Computed values

| Compound | System | Method | Remark | Apparent activation energy relative to the separated neutral site and gas-phase NH₃ [eV] |
|---|---|---|---|---|
| regular Ga-O bonding site near the all-amorphous interface of HfO₂ on InGa₃Zn₂O₈ | 2.2 Å into the amorphous InGa3Zn2O8 from interface 1, total charge 0, reaction: Ga-O + NH3 → Ga-NH2 + H-O | hybrid DFT (HSE06) | one path at one site in one model; an end point may not be fully relaxed; more than one step, with one saddle converged; not checked against measurements | 1.67 |